rhombohedral Ba2 Fe1 O6 Ti1 (R3m)
functional: r2SCAN
largest atomic moment: 3.77 μB
magnetisation: 0.00 T
lead of parallel spins over the best other order: -46 meV per magnetic atom

hexagonal Ba5 Nb4 S15 (P6₃/mmc)
functional: HSEsol
density: 4.53 g/cm³
energy above competing phases: 24 meV/atom

wurtzite LiCl
functional: r2SCAN
density: 1.72 g/cm³
energy above competing phases: -2016 meV/atom
cohesive energy: 3.51 eV/atom
experiment: LiCl (Fm-3m): cohesive energy 689.66 kJ/mol (298.15 K, atomisation enthalpy at 298 K); LiCl (rock salt, Fm-3m): density 2.068 g/cm³ (295 K, X-ray density)

cubic Co2 Ge1 Mn1 (Fm3̄m), double counting: fixed, kelvin: 1200
functional: PBEsol+DMFT at 1200 K with a fixed double counting
magnetic ions' share of the states at the poorer edge of the gap by DMFT, taken as 0 if there is no gap or a wide band sets it: 0.0 %

Mg7Zr2S11 (C2/m)
functional: PBEsol
theoretical least direct gap: 1.54 eV

tetragonal Ba2 O11 Ra3 Zr3 (P4/mmm)
functional: HSE06
theoretical band gap: 4.55 eV

triclinic Ba1 Na1 O4 V1 (P1)
functional: a learned potential, on a structure that the potential relaxed and DFT didn't
volume by a learned potential, on a structure that it relaxed and DFT didn't: 15.27 Å³ per atom
formation energy by a learned potential, on a structure that it relaxed and DFT didn't: -2.766 eV per atom
energy above rivals by a learned potential, on a structure that it relaxed and DFT didn't: 34 meV per atom

monoclinic In1 Pd2 Te4 (C2/m)
functional: r2SCAN+rVV10
net magnetic moment: 0.00 μB per atom

RbSnF3 (R-3)
functional: r2SCAN+rVV10
formation energy: -2.71 eV per atom

tetragonal Sb1 Sm1 Zr1 (I4/mmm)
functional: r2SCAN
shear modulus: 41.3 GPa
Young's modulus: 106 GPa

orthorhombic F7 Na1 Y2 (Cmc2₁)
functional: PBE
density: 3.79 g/cm³
energy above competing phases: 46 meV/atom
cohesive energy: 5.57 eV/atom

rhombohedral Ca1 Ni1 O3 (R3̄)
functional: r2SCAN+U
density: 4.36 g/cm³

tetragonal Co1 F6 K2 Mg1 (P4/mmm)
functional: r2SCAN+U
formation energy: -3.14 eV per atom

orthorhombic B2 Mn1 O4 (Ama2)
functional: r2SCAN+U
largest atomic moment: 4.27 μB
lead of parallel spins over the best other order: -6.7 meV per magnetic atom

KAuTe (Cmcm)
functional: r2SCAN
formation energy: -0.75 eV per atom

tetragonal Mg1 O6 Ru2 (P4₂/mnm)
functional: r2SCAN
largest atomic moment: 1.26 μB
magnetisation: 0.00 T
lead of parallel spins over the best other order: -224 meV per magnetic atom

monoclinic As4 Cr1 Li5 Mn3 (Cm)
functional: r2SCAN
density: 4.16 g/cm³
cohesive energy: 3.14 eV/atom

trigonal Al1 C1 N1 Si1 (P3m1)
functional: HSE06
volume: 10.3 Å³ per atom

tetragonal Cl1 Lu1 O1 (P4/nmm)
functional: DD-r2SCANH with spin-orbit coupling
excess of the least direct gap over the band gap by DD-r2SCANH: 0.00 eV

rhombohedral Gd4 N5 Sc1 (R3̄m)
functional: r2SCAN
volume: 14.6 Å³ per atom

double perovskite LiLa₂SbO₆
functional: r2SCAN
shear modulus: 57.6 GPa
Young's modulus: 144 GPa

monoclinic Al1 Bi1 O3 (Cm)
functional: r2SCAN
theoretical band gap: 2.59 eV

tetragonal F4 K1 Na1 O2 W1 (P4/nmm)
functional: r2SCAN
density: 3.98 g/cm³
cohesive energy: 4.83 eV/atom

Sc5Rh2In4 (Pbam)
functional: r2SCAN
net magnetic moment: 0.00 μB per atom

triclinic Ba7 I6 O4 (P1̄)
functional: r2SCAN+rVV10
net magnetic moment: 0.00 μB per atom

orthorhombic Ba1 Ca1 Mn2 O6 (C222₁)
functional: PBEsol
formation energy: -2.35 eV per atom

tetragonal O7 Sr3 Zr2 (I4/mmm), species: CO2 H2O
functional: r2SCAN
energy given off on taking up CO2: 2.47 eV per molecule
mass that the first step takes up as CO2: 7.9 %
energy given off on taking up H2O: 1.42 eV per molecule
mass that the first step takes up as H2O: 3.2 %

α-ZrNI (Pmmn)
functional: rev-vdW-DF2
volume: 24.3 Å³ per atom

monoclinic KB₅O₇(OH)₂·H₂O (P2₁/c)
functional: HSE06
theoretical least direct gap: 8.16 eV

monoclinic Li1 Mn1 Sb1 Te3 (Cm)
functional: r2SCAN+rVV10
formation energy: -0.50 eV per atom

RbTiH4 (P-4m2)
functional: r2SCAN
net magnetic moment: 0.00 μB per atom

monoclinic Cs1 O6 Rb1 Sb1 Ta1 (C2/m)
functional: r2SCAN
net magnetic moment: 0.00 μB per atom